We ran transition-state theory on rev-vdW-DF2//r²SCAN+rVV10 on the reaction O-H* + AlH3(NMe3) → O-AlH2(NMe3)* + H2 (first ligand exchange) on α-cristobalite SiO2(101) with 4.9 single silanols per nm² (1.63 nm² cell) (remark: r2SCAN+rVV10 missed its lab check on barriers) and found that its log10 of the reaction rate per free site (s⁻¹) from the gas phase at 1 Torr and 100 °C is 3.3, its log10 of the reaction rate per free site (s⁻¹) from the gas phase at 1 Torr and 200 °C is 2.6, its log10 of the reaction rate per free site (s⁻¹) from the gas phase at 1 Torr and 300 °C is 2.2, its log10 of the reaction rate per free site (s⁻¹) from the gas phase at 1 Torr and 400 °C is 2.0, its common logarithm of the rate coefficient in s⁻¹ for reaction from the adsorbed state at T = 100 °C is 6.2 and its common logarithm of the rate coefficient in s⁻¹ for reaction from the adsorbed state at T = 200 °C is 7.4.
When interstitial N in the subsurface of Al-terminated NiAl(100) (N adlayer at 10.6 at./nm² (7 at./cell), most weakly held atom buried at its energetically preferred site no more than 2.15 Å down, rest of the layer still on the surface) is calculated with rev-vdW-DF2 (remark: metastable, as a structure with another adatom moved lies lower), the maximum host-atom displacement induced by all N atoms in the cell is 0.65 Å and the total strain energy of the substrate in the simulation cell, arising from all its N atoms is 1.82 eV.
When vacancy-mediated migration of Os in vanadium mononitride [P$\bar{6}$m2] (replacing vanadium, with a vanadium-site vacancy as its partner) is calculated with RPBE on r²SCAN geometries (remark: the same calculation in r2SCAN missed its lab check), the Q at fixed vacancy concentration is 2.24 eV.
When Pt migration by the vacancy mechanism in CoSi2 [Fm-3m] (starting from Pt on Si's site and a vacancy of Si, whose lowest pair has Pt moved to Co's site) is calculated with optB86b-vdW on r²SCAN geometries (remark: not checked against measurements; a structure wasn't relaxed in its final electronic state; the host rearranges differently round the pair and the lone vacancy), the solute–vacancy binding energy (positive = attractive) is 0.78 eV.
We ran DFT (LDA) on N-doped Pca2₁ ZrO$_2$ with N substituting on 3.12% of the anion sublattice and compensating O vacancies on 1.56% of O sites ((111) film strained -2% biaxially, Zr$_{32}$O$_{61}$N$_2$ model cell, O migrating across the cation planes during uniform switching via Pbcm) (remark: not checked against measurements) and found that its polarization switching barrier is 134.8 meV per formula unit, its ΔE(reversed − initial), same dopant site occupancy is 16.7 meV per formula unit and its half of the polarisation reversal 2P_s along the c-axis is 67.9 μC/cm2.
When an F atom (in F4W; bonded to W; one of 4 alike) of reacted WF6 (split into F4W (on N) and 2 × F (on Si)) on clean (10$\bar{1}$0) surface of β-Si$_3$N$_4$ (0.76 nm⁻² coverage) is calculated with r²SCAN on r²SCAN+rVV10 geometries (remark: other products may be lower; less sure, as electrons probably drifted into a level that the hole pulls down), the q$_{Bader}$(F) with the core hole (hole charge included) is 0.04 e and the ΔN$_{Bader}$ of the adsorbate (core-hole state minus ground state, overestimates charge transfer) is 0.43.
When an ordered monolayer of the carboxylic acid C7HF5O2 (R-COOH → RCOO* + ½ H2, R = pentafluorophenyl) on bare Al(111) substrate (surface density 2.9 molecules per nm², 1 in each cell) is calculated with rev-vdW-DF2 (remark: this kind of calculation missed its lab check; such tilts were far too large), the polar angle of the tail axis measured from the substrate normal is 22 degrees.
We ran PBEsol ΔSCF on r²SCAN+rVV10 geometries on a surface Hf atom (bonded to 6 O, and to Cl of the adsorbate; 1.6 Å below the adsorbate-free surface's top heavy atom; one of 2 alike) beside intact adsorbed SOCl2 on hydroxylated ($\bar{1}$11) surface of monoclinic HfO$_2$ with 2.3 terminal and 2.3 bridging OH groups per nm² (0.76 nm⁻² coverage) (remark: its lab check passed, but had no case like this; partly dissociated, with a bond stretched by over 18%; its calibration, in a metal, may not carry over; at best metastable, as a reacted form is lower; less sure for a transition metal in a compound) and found that its E$_B$(Hf 4f7/2) (adsorbate-free surface E$_{vac}$ = 0, calibrated to one experimental line) is 21.15 eV.
We ran DFT-r2SCAN on an Y–C defect pair (Y$_\text{Zr}$–C$_\text{O}$) in baddeleyite (zirconium dioxide) (charge +3, at a 3-fold site of O, C1 symmetry, local vibrational mode: the 3rd highest of 3) and found that its normalized kinetic energy distribution (KED) weight in the mode for a neighboring O atom 1.30 Å away from the defect's C is 0.45, its normalized kinetic energy distribution (KED) weight in the mode for a neighboring O atom 1.32 Å away from the defect's C is 0.39 and its proportion of the vibrational mode's kinetic energy localised on the carbon of the defect is 0.13.
When In on Ge's site next to interstitial Li in diamond-cubic Ge [Fd-3m] (at the measured lattice, charge 0, atom: In with 4 Ge at 2.51 to 2.60 Å and 1 Li at 2.59 Å, part of the defect) is calculated with HSE06 ΔSCF on r²SCAN geometries (remark: such values missed their lab check, which had only other elements; one k-point can split like atoms by about 0.3 eV), the In 3d core-level shift with respect to In_Ge in the -1 charge state is 0.44 eV.
We ran rev-vdW-DF2 on CH$_3$OH* dissociation to CH$_3$O* + H* on CH$_2$CHCH$_2$/Ru(0001) with 2.9 CH$_2$CHCH$_2$ species/nm² (simulation cell of 1.02 nm² in the surface plane) and found that its length of the breaking O-H bond in the transition state is 1.39 Å, its magnitude of the imaginary frequency at the transition state in the rigid-slab approximation is 1098 cm⁻¹, its net Bader charge on the adsorbate in the activated complex is -0.40 e and its ZPVE correction to the forward barrier height is -0.20 eV.
When In on Al's site near the interface of amorphous Al2O3 on amorphous InGa3Zn2O8 (0.0 Å into the amorphous InGa3Zn2O8 from interface 2, at a site bonded to 4 O) is calculated with DFT-HSE06 (remark: one site in one model), the total spin magnetic moment (q = 0) is 0.00 μB, the d$_{min}$ of the In atom (bond to O, q = 0) is 2.005 Å and the IAO charge of the In atom, charge state 0 is 1.29 e.
We ran HSE06 on r²SCAN+rVV10 geometries on Hf$_{0.5}$Zr$_{0.5}$O$_2$ (polar orthorhombic Pca2₁) doped with Sr on 3.12% of the cation sublattice and charge-balanced by vacancies on 1.56% of O sites ((001) film, +2% biaxial strain, Zr$_{16}$Hf$_{15}$SrO$_{63}$ SQS cell, homogeneous polarization switching via the tetragonal phase) (remark: not checked against measurements; the band's highest image may be no saddle; the tetragonal structure is no minimum here, so the path may pass by others) and found that its polarization switching barrier is 51.0 meV per formula unit.
We ran harmonic transition-state theory on rev-vdW-DF2 on the elementary step Rh(CH$_2$CHCH$_2$)$_3$* + O* ⟶ Rh(CH$_2$CHCH$_2$)$_2$(CH$_2$CHCH)* + OH* on O-precovered Rh(211) at 7.9 O per nm² (simulation cell of 1.78 nm² in the surface plane) (remark: this method missed its lab check on clean surfaces' barriers; the layer rearranges into a higher form than its reference, and a lower one may exist; the barrier may be far too high, as the path may not begin at the reactant's lowest pose; may be too fast, as any rise to the separated fragments isn't counted) and found that its log10 of the forward rate constant in site⁻¹ s⁻¹ at 200 °C and unit coverages is -0.1, its log10 of the forward rate constant in site⁻¹ s⁻¹ at 300 °C and unit coverages is 2.2 and its log10 of the forward rate constant in site⁻¹ s⁻¹ at 400 °C and unit coverages is 3.8.
When N on O's site next to Sn on In's site in InGaZnO4 [P2/m] (with its cations ordered, on the In site with 6 O neighbours at a mean 2.19 Å and the O site with 1 Ga + 3 In neighbours at a mean 2.15 Å, net spin 1 μB at charge +1 and 0 μB at charge 0) is calculated with DD-r²SCAN (remark: the pair isn't bound at some charges), the generalized coordinate change ΔQ, charge states +1/0 is 2.96 amu^½ Å and the max. atomic displacement, +1/0 is 0.17 Å.
When a F–Al defect pair (F$_\text{O}$–Al$_\text{Si}$) in zircon-type ZrSiO$_4$ (charge -1, spin 1/2, about Cs symmetry, nucleus: O with 1 Si at 1.61 Å and 2 Zr at 2.19 to 2.21 Å, 2.21 Å from the atom with the most spin, mean of 2 alike) is calculated with PBEsol on HSE06 geometries, the Fermi contact hyperfine coupling a$_{iso}$ of ¹⁷O is 5.45 MHz, the anisotropic ¹⁷O hyperfine coupling constant b (A∥ = a + 2b) is -0.73 MHz and the Voronoi spin population of the atom is 0.027 electrons.
When gaseous Mo(cod) (name: (1,5-cyclooctadiene)molybdenum) is calculated with G0W0@ωB97X-D3(BJ)//ωB97X-D3(BJ) (remark: not checked against measurements), the vertical ionization energy from occupied level 1 (counted from the HOMO, degenerate levels as one) is 6.4 eV, the vertical ionization energy from occupied level 2 (counted from the HOMO, degenerate levels as one) is 6.9 eV, the vertical ionization energy from occupied level 3 (counted from the HOMO, degenerate levels as one) is 7.0 eV, the vertical ionization energy from occupied level 4 (counted from the HOMO, degenerate levels as one) is 7.1 eV, the vertical ionization energy from occupied level 5 (counted from the HOMO, degenerate levels as one) is 7.5 eV and the vertical ionization energy from occupied level 6 (counted from the HOMO, degenerate levels as one) is 8.7 eV.
When the aqueous cleavage of the Ti-O bond of Ti(OH)F2-OTi(OH)3 (a cluster model of TiO2) by HF with H3O⁺ (3 further explicit waters, etchant at 1 mol/L, its parts already together, a path on which the metal first binds the new group) is calculated with LC-ωPBE-D3(BJ)/SMD//B3LYP-D4 (remark: this method missed its lab check; the metal has fewer neighbors than in many solids, so may react far more easily than its film; the metal may hold too few waters; ωB97M-V's barriers on metals are below measured ones; forms with a further bridge, which can be much lower, were left out), the activation free energy at 25 °C (largest rise from the reactants or any earlier minimum) is 55.1 kJ mol⁻¹ and the log10 of the Eyring rate constant per bond (s⁻¹) at 25 °C and 1 M preassociated etchant is 3.1.
When aqueous OH⁻ attack breaking the Si-O bond of Si(GeH$_3$)$_3$-OH (SiGe cluster model) (associative pathway, 3 additional explicit waters, etchant concentration 1 mol/L) is calculated with B3LYP-D4/C-PCM (remark: this method missed its lab check), the ΔG(lower → upper point) at T = 25 °C using the barrier-determining pair from ωB97M-V is 69.1 kJ mol⁻¹.
When the gas-phase protolysis MoHCp(CO)3 + HCl → MoCpCl(CO)3 + H2 is calculated with PBE0-D3(BJ)//ωB97X-D3(BJ) (remark: the same calculation in ωB97M-V missed its lab check on transition metals' reaction enthalpies), the H(products) − H(reactants) at 298 K is -16.8 kJ mol⁻¹.
When a Zr–Y defect pair (Zr$_\text{La}$–Y$_\text{La}$) in hexagonal lanthana [P$\bar{3}$m1] (most stable geometry for each charge state) is calculated with DFT-HSE06 (remark: not checked against measurements), the relaxation volume ΔV$_{rel}$ of the +1 charge state, Fermi energy at the valence band edge is -8.6 Å³, the relaxation volume in charge state +1 with the Fermi level at the conduction band minimum is -7.8 Å³, the strain derivative of the defect formation energy, dE_f/dε, for biaxial tension in the (001) plane, q = +1, E$_F$ at the VBM is 200 meV/%, the lowest slope of formation energy vs. tensile strain among defect orientations, uniaxial stress along [100], charge +1, Fermi level at the valence band maximum is 29 meV/% and the max ∂E$_{form}$/∂ε for [100] uniaxial stress, tension positive, maximum taken over orientations, charge state q = +1, ε$_F$ = VBM is 36 meV/%.
We ran binary-encounter-Bethe (BEB) theory on G0W0 levels//ωB97X-D3(BJ) on gaseous InH2I (name: dihydridoiodoindium) (remark: not checked against measurements) and found that its 70 eV total electron ionisation (EI) cross-section is 10.8 Å², its 100 eV total electron ionisation (EI) cross-section is 10.0 Å², its 200 eV total electron ionisation (EI) cross-section is 7.68 Å², its 500 eV total electron ionisation (EI) cross-section is 4.47 Å² and its 1000 eV total electron ionisation (EI) cross-section is 2.72 Å².
When a Si atom (bonded to 4 C at 1.91 to 2.01 Å; 2.8 Å from the defect's centre; 1.1 Å into the 4H-SiC from the interface at the C face (000-1) of 4H-SiC) at an O vacancy (charge 0; 0.7 Å into the amorphous SiO2 from the interface at the C face (000-1) of 4H-SiC) in a stack of 4H-SiC slab with SiO$_2$-covered polar surfaces is calculated with r²SCAN ΔSCF on HSE06 geometries (remark: atoms' shifts narrowly missed their lab check; one small model of the interface; the frozen core made Si's shifts 12% too large in test molecules), the Si 2p XPS chemical shift from the mean binding energy in the defect-free 4H-SiC interior is 0.69 eV.
We ran r²SCAN on HSE06 geometries on Ni substituting for Hf in zircon-type hafnium orthosilicate (charge -2, spin 1, about C2v symmetry, nucleus: O with 1 Si at 1.61 Å, 1 Hf at 2.16 Å and 1 Ni at 2.20 Å, 2.2 Å from the atom with the most spin, mean of 2 alike) (remark: in a test radical the isotropic part was over 25% off the all-electron value) and found that its Fermi contact hyperfine coupling a$_{iso}$ of ¹⁷O is -15.6 MHz and its anisotropic ¹⁷O hyperfine coupling constant b (A∥ = a + 2b) is -2.47 MHz.
We ran DFT-r2SCAN on an In atom (bonded to 5 O at 2.08 to 2.22 Å) (the higher in coupling of 2 such) in amorphous ternary oxide containing indium and zinc in a mole ratio of 5 to 1 (melt-quench model no. 5, without defects) (remark: such values missed their lab check, which had only other elements; a learned potential made the glass) and found that its C_Q(¹¹⁵In) is 271 MHz and its EFG asymmetry parameter η is 0.34.
When an ordered monolayer of the thiol C6H5F9S (R-SH → RS* + ½ H2, R = 1H,1H,2H,2H-perfluorohexyl) on bare Co(0001) substrate (surface density 3.81 molecules per nm², 2 in each cell) is calculated with rev-vdW-DF2 (remark: this kind of calculation missed its lab check; such tilts were far too large), the average angle between the molecular tails and the surface normal is 21.5 degrees.
We ran r²SCAN+rVV10 with HSE06 band edges on Li at an interstitial site in Ge$_4$Se$_3$S [P$\bar{1}$] (chemically ordered alloy, growth conditions giving the lowest formation energy, Δμ(Li) = -2.18 eV with respect to elemental Li) (remark: a lower state may be missing; not checked against measurements) and found that its formation energy (charge +1, Fermi level at VBM) is 0.66 eV and its E$_{form}$ (E$_F$ at midgap) is 1.39 eV.
When an O vacancy with added F near the interface of amorphous Al$_2$O$_3$ on β-Ga$_2$O$_3$($\bar{2}$01) (d$_{int}$ = 1.0 Å (in a-Al$_2$O$_3$, from interface #2)) is calculated with DFT-HSE06 (remark: one site in one model; a lower structure may be missing; not checked against measurements), the passivation reaction energy (negative if exothermic) exchanging atoms with F2 molecules (Fermi level at mid-gap of β-Ga2O3) is -3.67 eV and the passivation reaction energy (negative if exothermic) from HF, releasing 1/2 H2 (Fermi level at mid-gap of β-Ga2O3) is -0.77 eV.
We ran LAK on r²SCAN geometries on an O atom (of a hydroxyl; neighbours Ga at 1.97 Å (which has 5 O), Ga at 1.97 Å (5 O); H at 0.974 Å; 0.97 Å from the defect) at interstitial H (charge +1; as a hydroxyl; nearest metals Ga at 2.4 Å, Ga at 2.5 Å, Ga at 2.9 Å, Ga at 2.9 Å and In at 3.4 Å) in amorphous In-Ga-Zn-O (In:Ga:Zn = 2:3:1) (remark: such values missed their lab check; a learned potential made the glass) and found that its oxygen-17 quadrupolar coupling C_Q is -6.24 MHz and its EFG asymmetry parameter η is 0.69.
We ran ωB97M-V/C-PCM//B3LYP-D4 on the Hf-O bond-breaking reaction in wet etching of Hf silicate by aqueous HCl (cluster model Hf(OH)$_3$-OSi(OH)$_3$) (3 extra explicit H2O, [preassociated etchant] = 1 M, via initial coordination of the entering group to the metal) (remark: this method missed its lab check; the metal has fewer neighbors than in many solids, so may react far more easily than its film; the metal may hold too few waters; ωB97M-V's barriers on metals are below measured ones; forms with a further bridge, which can be much lower, were left out) and found that its activation free energy at 25 °C (largest rise from the reactants or any earlier minimum) is 64.9 kJ mol⁻¹ and its log10 of the Eyring rate constant per bond (s⁻¹) at 25 °C and 1 M preassociated etchant is 1.4.
When an F atom (bonded to Si of the surface) of reacted XeF2 (split into Xe (with no bond to the surface), F (on Ge) and F (on Si)) on Si$_{0.5}$Ge$_{0.5}$(100) surface with OH bound to the Si atom and H to the Ge atom of each dimer, on alternating sides of the row (0.82 nm⁻² coverage) is calculated with r²SCAN ΔSCF on r²SCAN+rVV10 geometries (remark: not checked against measurements; one random arrangement of the alloy; other products may be lower), the F 1s binding energy shift relative to F bonded to Xe in gas-phase XeF$_2$ is -1.07 eV, the F 1s BE shift, initial-state part (reference: F bonded to Xe in gas-phase XeF$_2$) is 0.13 eV and the core-hole screening part of the F 1s CLS relative to F bonded to Xe in an isolated XeF$_2$ molecule is -1.20 eV.
When MoO$_2$I$_2$* dissociation to MoO$_2$I* + I* on O/Mo(321) with 10.8 O atoms/nm² (simulation cell of 1.11 nm² in the surface plane) is calculated with RPBE//rev-vdW-DF2 (remark: the layer rearranges into a higher form than its reference, and a lower one may exist; it may split as it lands), the forward barrier E$_a$,fwd, referenced to the adsorbed reactant is 0.30 eV.